DFT results

Compound; Symmetry; System; Theory; Remark; Defect formation energy [eV]
HfN4TiZr2; P3m1, no. 156; neutral antisite Hf on the Ti sublattice, 32-atom cell, from the pure elements; DFT-PBEsol; -; -0.32
Al2CoCu; Fm-3m, no. 225; neutral antisite Al on the Cu sublattice, 32-atom cell, from the pure elements; hybrid DFT (HSE06); doubtful: it includes the strain energy of another functional's geometry; 0.59
NbMoS2Se2; P-6m2; neutral Se-on-Mo antisite, 24-atom cell, from the pure elements; PET-OMAD-S (machine-learned potential); doubtful: it includes the strain energy of another functional's geometry; 4.49
Cd3ZnS2Te2; P3m1; neutral Cd-on-Te antisite (next to 4 Cd), 32-atom cell, from the pure elements; hybrid DFT (HSE06); doubtful: it includes the strain energy of another functional's geometry; 3.12
Mo2SSe2Te; P3m1, no. 156; neutral vacant Te site, 24-atom cell, from the pure elements; rSCAN; doubtful: it includes the strain energy of another functional's geometry; 1.84
Hf2Ta3Ge4; P21/c; neutral Ge-on-Ta antisite (14-fold site), 36-atom cell, from the pure elements; hybrid DFT (HSE06); doubtful: it includes the strain energy of another functional's geometry; 4.23
Fe5NiPt6; Cmmm, no. 65; neutral vacant Fe site (site 2 of 3), 36-atom cell, from the pure elements; r2SCAN+rVV10; doubtful: it includes the strain energy of another functional's geometry; 1.59
BaPdSr3; I4mm, no. 107; neutral vacant Sr site (9-fold site), 25-atom cell, from the pure elements; PET-OMat-S (machine-learned potential); -; 1.03
Cd3ZnSe3Te; Pmm2; neutral Se vacancy (site 1 of 3), 32-atom cell, from the pure elements; MACE-MPA-0 (machine-learned potential); -; 2.78
B12CaSn; Fm-3m, no. 225; neutral Sn self-interstitial, 56-atom cell, from the pure elements; LAK; doubtful: it includes the strain energy of another functional's geometry; 6.52
CaMg5Sc4; P4/mmm; neutral Mg vacancy (site 3 of 3), 40-atom cell, from the pure elements; PET-MAD-S 1.6 (machine-learned potential); -; 1.70
InGa5Sb6; P3m1; neutral Sb vacancy (site 1 of 6), 36-atom cell, from the pure elements; DFT-PBEsol; doubtful; 2.56
Al5Ge; Cmmm, no. 65; neutral vacant Ge site, 36-atom cell, Ge-rich; DFT-PBEsol; -; 0.49
GeSiZr3; C2/m, no. 12; neutral vacant Zr site (next to 2 Ge and 2 Si), 30-atom cell, from the pure elements; DFT-PBEsol; -; 3.38
InSb5Te9; P3m1, no. 156; neutral antisite In on the Sb sublattice (site 3 of 5), 45-atom cell, from the pure elements; PET-MAD-S 1.6 (machine-learned potential); doubtful: it includes the strain energy of another functional's geometry; -0.65
TaTiMo2Al12; I4/mmm; neutral Ta-on-Mo antisite, 32-atom cell, from the pure elements; DFT-PBEsol; -; -0.18
Ga2GeO6Zn; P-3m1, no. 164; neutral antisite Ge on the Ga sublattice, 40-atom cell, from the pure elements; DFT (r2SCAN); -; 1.98
BY; Cmcm, no. 63; neutral vacant B site, 36-atom cell, B-rich; DFT (LDA); doubtful: it includes the strain energy of another functional's geometry; 2.47
Pd3S2Sb2; I2_13, no. 199; neutral B interstitial, 28-atom cell, from the pure elements; r2SCAN+SOC; doubtful: it includes the strain energy of another functional's geometry; 1.76
IrPt4Sc5; P4/mmm, no. 123; neutral vacant Pt site (14-fold site), 40-atom cell, from the pure elements; PET-OMAD-S (machine-learned potential); -; 2.47
Ga3In5Te8; I4/mmm, no. 139; neutral vacant Ga site (site 2 of 2), 32-atom cell, from the pure elements; DFT-PBEsol; -; 0.30
Ba4Cu3O6Se; Im-3m, no. 229; neutral O self-interstitial, 28-atom cell, from the pure elements; DFT (LDA); -; -1.18
Al2Cu3Ti5; P3m1, no. 156; neutral vacant Ti site (site 2 of 5), 40-atom cell, from the pure elements; DFT (r2SCAN); -; 1.94
GeSi9Sn2; P3m1, no. 156; neutral vacant Sn site (next to 3 Ge and 1 Si), 48-atom cell, from the pure elements; PET-OMat-S (machine-learned potential); -; 1.14
Ti6C2NO3; C2/m; neutral C vacancy, 36-atom cell, from the pure elements; DFT-PBEsol; -; 2.42
C8Si7Ti; Cm, no. 8; neutral Ti self-interstitial, 64-atom cell, from the pure elements; hybrid DFT (HSE06); -; 4.74
AlBInSb3; Imm2, no. 44; neutral antisite Sb on the Al sublattice, 30-atom cell, from the pure elements; PET-MAD-S 1.6 (machine-learned potential); -; 1.64
F5H2K2OV; C2/c, no. 15; neutral vacant vanadium site, 44-atom cell, from the pure elements; hybrid DFT (HSE06); doubtful: two programs disagree under PBEsol; 8.32
CN4Zr5; Immm, no. 71; neutral B interstitial, 30-atom cell, from the pure elements; DFT-PBEsol; -; 3.84
Co3Fe3Ga2; Pmmm, no. 47; neutral antisite Ga on the Fe sublattice (next to 6 Co and 2 Fe), 32-atom cell, from the pure elements; N12; doubtful: it includes the strain energy of another functional's geometry; -0.89
AlNi6Te2; Cm, no. 8; neutral Al self-interstitial, 36-atom cell, from the pure elements; N12; doubtful: it includes the strain energy of another functional's geometry; -0.16
AlLaPt4Zn2; R-3m, no. 166; neutral vacant Pt site (4-fold site), 32-atom cell, from the pure elements; hybrid DFT (HSE06); doubtful: it includes the strain energy of another functional's geometry; 1.22